{"compound": "gaseous WO(NH2)", "system": "name: amidooxotungsten", "method": "binary-encounter-Bethe (BEB) theory on Hartree-Fock orbitals with an ωB97M-V threshold", "remark": "not checked against measurements; Hartree-Fock's electronic state may differ from DFT's", "total electron ionization cross section at 10 eV [Å²]": 0.222, "total electron ionization cross section at 12 eV [Å²]": 0.638, "total electron ionization cross section at 15 eV [Å²]": 1.64, "total electron ionization cross section at 20 eV [Å²]": 3.50, "total electron ionization cross section at 30 eV [Å²]": 6.04, "total electron ionization cross section at 50 eV [Å²]": 8.10}
{"compound": "gaseous TeH", "system": "name: tellurium monohydride", "method": "binary-encounter-Bethe (BEB) theory on Hartree-Fock orbitals with an ωB97M-V threshold", "remark": "not checked against measurements", "total electron ionization cross section at 10 eV [Å²]": 0.265, "total electron ionization cross section at 12 eV [Å²]": 0.974, "total electron ionization cross section at 15 eV [Å²]": 2.16, "total electron ionization cross section at 20 eV [Å²]": 3.65, "total electron ionization cross section at 30 eV [Å²]": 5.22, "total electron ionization cross section at 50 eV [Å²]": 5.90}
{"compound": "gaseous ReCl3", "system": "name: rhenium trichloride", "method": "binary-encounter-Bethe (BEB) theory on Hartree-Fock orbitals with an ωB97M-V threshold", "remark": "not checked against measurements; Hartree-Fock's electronic state may differ from DFT's", "total electron ionization cross section at 10 eV [Å²]": 0.0742, "total electron ionization cross section at 12 eV [Å²]": 0.251, "total electron ionization cross section at 15 eV [Å²]": 1.50, "total electron ionization cross section at 20 eV [Å²]": 4.85, "total electron ionization cross section at 30 eV [Å²]": 9.24, "total electron ionization cross section at 50 eV [Å²]": 12.8}
{"compound": "gaseous CHClBr", "system": "name: bromochloromethyl radical", "method": "binary-encounter-Bethe (BEB) theory on Hartree-Fock orbitals with an ωB97M-V threshold", "remark": "not checked against measurements", "total electron ionization cross section at 10 eV [Å²]": 0.165, "total electron ionization cross section at 12 eV [Å²]": 0.423, "total electron ionization cross section at 15 eV [Å²]": 1.56, "total electron ionization cross section at 20 eV [Å²]": 3.69, "total electron ionization cross section at 30 eV [Å²]": 6.57, "total electron ionization cross section at 50 eV [Å²]": 8.82}
{"compound": "gaseous Ga(O2CH)", "system": "name: (formato)gallium", "method": "binary-encounter-Bethe (BEB) theory on Hartree-Fock orbitals with an ωB97M-V threshold", "remark": "not checked against measurements", "total electron ionization cross section at 10 eV [Å²]": 0.0617, "total electron ionization cross section at 12 eV [Å²]": 0.373, "total electron ionization cross section at 15 eV [Å²]": 1.00, "total electron ionization cross section at 20 eV [Å²]": 2.32, "total electron ionization cross section at 30 eV [Å²]": 4.48, "total electron ionization cross section at 50 eV [Å²]": 6.54}
{"compound": "gaseous Te(CF3)", "system": "name: (trifluoromethyl)tellurium", "method": "binary-encounter-Bethe (BEB) theory on Hartree-Fock orbitals with an ωB97M-V threshold", "remark": "not checked against measurements", "total electron ionization cross section at 10 eV [Å²]": 0.123, "total electron ionization cross section at 12 eV [Å²]": 0.670, "total electron ionization cross section at 15 eV [Å²]": 1.63, "total electron ionization cross section at 20 eV [Å²]": 2.96, "total electron ionization cross section at 30 eV [Å²]": 5.38, "total electron ionization cross section at 50 eV [Å²]": 7.62}
{"compound": "gaseous AlH3(NEtMe2)", "system": "name: (ethyldimethylamine)trihydridoaluminium (DMEAA)", "method": "binary-encounter-Bethe (BEB) theory on Hartree-Fock orbitals with an ωB97M-V threshold", "remark": "not checked against measurements", "total electron ionization cross section at 10 eV [Å²]": 0.145, "total electron ionization cross section at 12 eV [Å²]": 1.05, "total electron ionization cross section at 15 eV [Å²]": 2.67, "total electron ionization cross section at 20 eV [Å²]": 6.40, "total electron ionization cross section at 30 eV [Å²]": 11.9, "total electron ionization cross section at 50 eV [Å²]": 16.2}
{"compound": "gaseous SiH3(NC4H8)", "system": "name: (pyrrolidino)silane", "method": "binary-encounter-Bethe (BEB) theory on Hartree-Fock orbitals with an ωB97M-V threshold", "remark": "not checked against measurements", "total electron ionization cross section at 10 eV [Å²]": 0.279, "total electron ionization cross section at 12 eV [Å²]": 0.623, "total electron ionization cross section at 15 eV [Å²]": 2.04, "total electron ionization cross section at 20 eV [Å²]": 5.50, "total electron ionization cross section at 30 eV [Å²]": 10.8, "total electron ionization cross section at 50 eV [Å²]": 15.2}
{"compound": "gaseous ReO", "system": "name: rhenium monoxide", "method": "binary-encounter-Bethe (BEB) theory on Hartree-Fock orbitals with an ωB97M-V threshold", "remark": "not checked against measurements; Hartree-Fock's electronic state may differ from DFT's; a ground state's spin is unsure; lacks the spin-orbit correction", "total electron ionization cross section at 10 eV [Å²]": 0.247, "total electron ionization cross section at 12 eV [Å²]": 0.780, "total electron ionization cross section at 15 eV [Å²]": 1.63, "total electron ionization cross section at 20 eV [Å²]": 3.04, "total electron ionization cross section at 30 eV [Å²]": 4.83, "total electron ionization cross section at 50 eV [Å²]": 6.10}
{"compound": "gaseous SeH(SiH3)", "system": "name: hydrido(silyl)selenium", "method": "binary-encounter-Bethe (BEB) theory on Hartree-Fock orbitals with an ωB97M-V threshold", "remark": "not checked against measurements", "total electron ionization cross section at 10 eV [Å²]": 0.145, "total electron ionization cross section at 12 eV [Å²]": 0.650, "total electron ionization cross section at 15 eV [Å²]": 1.94, "total electron ionization cross section at 20 eV [Å²]": 4.29, "total electron ionization cross section at 30 eV [Å²]": 7.18, "total electron ionization cross section at 50 eV [Å²]": 8.93}
{"compound": "gaseous MeC≡CMe", "system": "name: 2-butyne", "method": "binary-encounter-Bethe (BEB) theory on Hartree-Fock orbitals with an ωB97M-V threshold", "remark": "not checked against measurements", "total electron ionization cross section at 10 eV [Å²]": 0.144, "total electron ionization cross section at 12 eV [Å²]": 0.772, "total electron ionization cross section at 15 eV [Å²]": 1.61, "total electron ionization cross section at 20 eV [Å²]": 3.61, "total electron ionization cross section at 30 eV [Å²]": 6.69, "total electron ionization cross section at 50 eV [Å²]": 9.26}
{"compound": "gaseous MoCl(OH)", "system": "name: chloro(hydroxo)molybdenum", "method": "binary-encounter-Bethe (BEB) theory on Hartree-Fock orbitals with an ωB97M-V threshold", "remark": "not checked against measurements; Hartree-Fock's electronic state may differ from DFT's", "total electron ionization cross section at 10 eV [Å²]": 0.169, "total electron ionization cross section at 12 eV [Å²]": 0.494, "total electron ionization cross section at 15 eV [Å²]": 1.74, "total electron ionization cross section at 20 eV [Å²]": 4.02, "total electron ionization cross section at 30 eV [Å²]": 6.94, "total electron ionization cross section at 50 eV [Å²]": 9.25}
{"compound": "gaseous GeH3(NHMe)", "system": "name: (methylamino)germane", "method": "binary-encounter-Bethe (BEB) theory on Hartree-Fock orbitals with an ωB97M-V threshold", "remark": "not checked against measurements", "total electron ionization cross section at 10 eV [Å²]": 0.164, "total electron ionization cross section at 12 eV [Å²]": 0.476, "total electron ionization cross section at 15 eV [Å²]": 1.46, "total electron ionization cross section at 20 eV [Å²]": 3.66, "total electron ionization cross section at 30 eV [Å²]": 6.87, "total electron ionization cross section at 50 eV [Å²]": 9.32}
{"compound": "gaseous Nb(NH2)5", "system": "name: pentaamidoniobium", "method": "binary-encounter-Bethe (BEB) theory on Hartree-Fock orbitals with an ωB97M-V threshold", "remark": "not checked against measurements; Hartree-Fock's electronic state may differ from DFT's", "total electron ionization cross section at 10 eV [Å²]": 0.238, "total electron ionization cross section at 12 eV [Å²]": 1.16, "total electron ionization cross section at 15 eV [Å²]": 3.00, "total electron ionization cross section at 20 eV [Å²]": 6.70, "total electron ionization cross section at 30 eV [Å²]": 12.0, "total electron ionization cross section at 50 eV [Å²]": 16.6}
{"compound": "gaseous WF2Cl3", "system": "name: trichlorodifluorotungsten", "method": "binary-encounter-Bethe (BEB) theory on Hartree-Fock orbitals with an ωB97M-V threshold", "remark": "not checked against measurements; Hartree-Fock's electronic state may differ from DFT's", "total electron ionization cross section at 10 eV [Å²]": 0.0402, "total electron ionization cross section at 12 eV [Å²]": 0.177, "total electron ionization cross section at 15 eV [Å²]": 1.09, "total electron ionization cross section at 20 eV [Å²]": 3.88, "total electron ionization cross section at 30 eV [Å²]": 8.47, "total electron ionization cross section at 50 eV [Å²]": 12.6}
{"compound": "gaseous SnHF2", "system": "name: difluorohydridotin", "method": "binary-encounter-Bethe (BEB) theory on Hartree-Fock orbitals with an ωB97M-V threshold", "remark": "not checked against measurements", "total electron ionization cross section at 10 eV [Å²]": 0.000148, "total electron ionization cross section at 12 eV [Å²]": 0.169, "total electron ionization cross section at 15 eV [Å²]": 0.438, "total electron ionization cross section at 20 eV [Å²]": 1.34, "total electron ionization cross section at 30 eV [Å²]": 3.13, "total electron ionization cross section at 50 eV [Å²]": 4.76}
{"compound": "gaseous InCl(OtBu)", "system": "name: (tert-butoxo)chloroindium", "method": "binary-encounter-Bethe (BEB) theory on Hartree-Fock orbitals with an ωB97M-V threshold", "remark": "not checked against measurements", "total electron ionization cross section at 10 eV [Å²]": 0.181, "total electron ionization cross section at 12 eV [Å²]": 0.471, "total electron ionization cross section at 15 eV [Å²]": 2.12, "total electron ionization cross section at 20 eV [Å²]": 6.12, "total electron ionization cross section at 30 eV [Å²]": 11.9, "total electron ionization cross section at 50 eV [Å²]": 17.2}
{"compound": "gaseous HfCpH3", "system": "name: (cyclopentadienyl)trihydridohafnium", "method": "binary-encounter-Bethe (BEB) theory on Hartree-Fock orbitals with an ωB97M-V threshold", "remark": "not checked against measurements; Hartree-Fock's electronic state may differ from DFT's", "total electron ionization cross section at 10 eV [Å²]": 0.0676, "total electron ionization cross section at 12 eV [Å²]": 1.05, "total electron ionization cross section at 15 eV [Å²]": 3.11, "total electron ionization cross section at 20 eV [Å²]": 6.67, "total electron ionization cross section at 30 eV [Å²]": 11.6, "total electron ionization cross section at 50 eV [Å²]": 15.3}
{"compound": "gaseous SiMeI", "system": "name: iodo(methyl)silicon", "method": "binary-encounter-Bethe (BEB) theory on Hartree-Fock orbitals with an ωB97M-V threshold", "remark": "not checked against measurements", "total electron ionization cross section at 10 eV [Å²]": 0.382, "total electron ionization cross section at 12 eV [Å²]": 1.56, "total electron ionization cross section at 15 eV [Å²]": 3.58, "total electron ionization cross section at 20 eV [Å²]": 6.53, "total electron ionization cross section at 30 eV [Å²]": 9.97, "total electron ionization cross section at 50 eV [Å²]": 12.0}
{"compound": "gaseous RhMe2", "system": "name: dimethylrhodium", "method": "binary-encounter-Bethe (BEB) theory on Hartree-Fock orbitals with an ωB97M-V threshold", "remark": "not checked against measurements; Hartree-Fock's electronic state may differ from DFT's", "total electron ionization cross section at 10 eV [Å²]": 0.230, "total electron ionization cross section at 12 eV [Å²]": 0.809, "total electron ionization cross section at 15 eV [Å²]": 2.22, "total electron ionization cross section at 20 eV [Å²]": 5.05, "total electron ionization cross section at 30 eV [Å²]": 8.73, "total electron ionization cross section at 50 eV [Å²]": 11.6}
{"compound": "gaseous SnH3(SH)", "system": "name: trihydrido(sulfanyl)tin", "method": "binary-encounter-Bethe (BEB) theory on Hartree-Fock orbitals with an ωB97M-V threshold", "remark": "not checked against measurements", "total electron ionization cross section at 10 eV [Å²]": 0.0795, "total electron ionization cross section at 12 eV [Å²]": 0.548, "total electron ionization cross section at 15 eV [Å²]": 2.02, "total electron ionization cross section at 20 eV [Å²]": 4.48, "total electron ionization cross section at 30 eV [Å²]": 7.44, "total electron ionization cross section at 50 eV [Å²]": 9.19}
{"compound": "gaseous ZnMe(GeH3)", "system": "name: (germyl)(methyl)zinc", "method": "binary-encounter-Bethe (BEB) theory on Hartree-Fock orbitals with an ωB97M-V threshold", "remark": "not checked against measurements", "total electron ionization cross section at 10 eV [Å²]": 0.187, "total electron ionization cross section at 12 eV [Å²]": 0.644, "total electron ionization cross section at 15 eV [Å²]": 2.20, "total electron ionization cross section at 20 eV [Å²]": 4.79, "total electron ionization cross section at 30 eV [Å²]": 8.10, "total electron ionization cross section at 50 eV [Å²]": 10.4}
{"compound": "gaseous HNiPr2", "system": "name: diisopropylamine", "method": "binary-encounter-Bethe (BEB) theory on Hartree-Fock orbitals with an ωB97M-V threshold", "remark": "not checked against measurements", "total electron ionization cross section at 10 eV [Å²]": 0.255, "total electron ionization cross section at 12 eV [Å²]": 0.575, "total electron ionization cross section at 15 eV [Å²]": 1.81, "total electron ionization cross section at 20 eV [Å²]": 5.74, "total electron ionization cross section at 30 eV [Å²]": 11.8, "total electron ionization cross section at 50 eV [Å²]": 17.1}
{"compound": "gaseous La(SiH3)Cl2", "system": "name: dichloro(silyl)lanthanum", "method": "binary-encounter-Bethe (BEB) theory on Hartree-Fock orbitals with an ωB97M-V threshold", "remark": "not checked against measurements; Hartree-Fock's electronic state may differ from DFT's", "total electron ionization cross section at 10 eV [Å²]": 0.448, "total electron ionization cross section at 12 eV [Å²]": 1.02, "total electron ionization cross section at 15 eV [Å²]": 3.70, "total electron ionization cross section at 20 eV [Å²]": 7.85, "total electron ionization cross section at 30 eV [Å²]": 12.6, "total electron ionization cross section at 50 eV [Å²]": 16.0}
{"compound": "gaseous ReH4", "system": "name: rhenium tetrahydride", "method": "binary-encounter-Bethe (BEB) theory on Hartree-Fock orbitals with an ωB97M-V threshold", "remark": "not checked against measurements; Hartree-Fock's electronic state may differ from DFT's", "total electron ionization cross section at 10 eV [Å²]": 0.151, "total electron ionization cross section at 12 eV [Å²]": 0.381, "total electron ionization cross section at 15 eV [Å²]": 1.36, "total electron ionization cross section at 20 eV [Å²]": 3.37, "total electron ionization cross section at 30 eV [Å²]": 5.74, "total electron ionization cross section at 50 eV [Å²]": 7.25}
{"compound": "gaseous Pt(PF3)3", "system": "name: tris(trifluorophosphine)platinum", "method": "binary-encounter-Bethe (BEB) theory on Hartree-Fock orbitals with an ωB97M-V threshold", "remark": "not checked against measurements; Hartree-Fock's electronic state may differ from DFT's", "total electron ionization cross section at 10 eV [Å²]": 0.0767, "total electron ionization cross section at 12 eV [Å²]": 0.575, "total electron ionization cross section at 15 eV [Å²]": 1.67, "total electron ionization cross section at 20 eV [Å²]": 3.72, "total electron ionization cross section at 30 eV [Å²]": 9.51, "total electron ionization cross section at 50 eV [Å²]": 16.1}
{"compound": "gaseous MoCl3Br2", "system": "name: dibromotrichloromolybdenum", "method": "binary-encounter-Bethe (BEB) theory on Hartree-Fock orbitals with an ωB97M-V threshold", "remark": "not checked against measurements; its ionization threshold is unsure; Hartree-Fock's electronic state may differ from DFT's", "total electron ionization cross section at 10 eV [Å²]": 0.0571, "total electron ionization cross section at 12 eV [Å²]": 0.348, "total electron ionization cross section at 15 eV [Å²]": 2.54, "total electron ionization cross section at 20 eV [Å²]": 7.63, "total electron ionization cross section at 30 eV [Å²]": 14.1, "total electron ionization cross section at 50 eV [Å²]": 19.2}
{"compound": "gaseous GeH2(NH2)2", "system": "name: diaminogermane", "method": "binary-encounter-Bethe (BEB) theory on Hartree-Fock orbitals with an ωB97M-V threshold", "remark": "not checked against measurements", "total electron ionization cross section at 10 eV [Å²]": 0.0803, "total electron ionization cross section at 12 eV [Å²]": 0.617, "total electron ionization cross section at 15 eV [Å²]": 1.62, "total electron ionization cross section at 20 eV [Å²]": 3.63, "total electron ionization cross section at 30 eV [Å²]": 6.61, "total electron ionization cross section at 50 eV [Å²]": 8.96}
{"compound": "gaseous WCl5(C2H4)", "system": "name: pentachloro(ethylene)tungsten", "method": "binary-encounter-Bethe (BEB) theory on Hartree-Fock orbitals with an ωB97M-V threshold", "remark": "not checked against measurements; its ionization threshold is unsure; Hartree-Fock's electronic state may differ from DFT's", "total electron ionization cross section at 10 eV [Å²]": 0.0966, "total electron ionization cross section at 12 eV [Å²]": 0.331, "total electron ionization cross section at 15 eV [Å²]": 2.46, "total electron ionization cross section at 20 eV [Å²]": 8.06, "total electron ionization cross section at 30 eV [Å²]": 15.9, "total electron ionization cross section at 50 eV [Å²]": 22.4}
{"compound": "gaseous Ge(OH)3", "system": "name: trihydroxogermanium", "method": "binary-encounter-Bethe (BEB) theory on Hartree-Fock orbitals with an ωB97M-V threshold", "remark": "not checked against measurements", "total electron ionization cross section at 10 eV [Å²]": 0.0863, "total electron ionization cross section at 12 eV [Å²]": 0.251, "total electron ionization cross section at 15 eV [Å²]": 0.615, "total electron ionization cross section at 20 eV [Å²]": 2.05, "total electron ionization cross section at 30 eV [Å²]": 4.59, "total electron ionization cross section at 50 eV [Å²]": 6.98}
{"compound": "gaseous Ge(OH)(hfac)", "system": "name: (hexafluoroacetylacetonato)(hydroxo)germanium", "method": "binary-encounter-Bethe (BEB) theory on Hartree-Fock orbitals with an ωB97M-V threshold", "remark": "not checked against measurements", "total electron ionization cross section at 10 eV [Å²]": 0.00683, "total electron ionization cross section at 12 eV [Å²]": 0.384, "total electron ionization cross section at 15 eV [Å²]": 1.19, "total electron ionization cross section at 20 eV [Å²]": 3.29, "total electron ionization cross section at 30 eV [Å²]": 8.90, "total electron ionization cross section at 50 eV [Å²]": 15.4}
{"compound": "gaseous SiH2Br", "system": "name: bromosilyl radical", "method": "binary-encounter-Bethe (BEB) theory on Hartree-Fock orbitals with an ωB97M-V threshold", "remark": "not checked against measurements", "total electron ionization cross section at 10 eV [Å²]": 0.202, "total electron ionization cross section at 12 eV [Å²]": 0.572, "total electron ionization cross section at 15 eV [Å²]": 1.81, "total electron ionization cross section at 20 eV [Å²]": 3.95, "total electron ionization cross section at 30 eV [Å²]": 6.53, "total electron ionization cross section at 50 eV [Å²]": 8.12}